First-principles data

Q: What does r²SCAN with hybrid band edges give for a-Sc0.5Y0.5O1.09N0.27 on top of 4H-SiC (remark: a learned potential made the glass; this method failed a lab check: barrier for electrons)?
A: The electron barrier is 0.0280 eV.

Task: estimate the r2SCAN meta-GGA result for AuCu3-type ThIn3.
Answer: net magnetic moment 0.00 μB/atom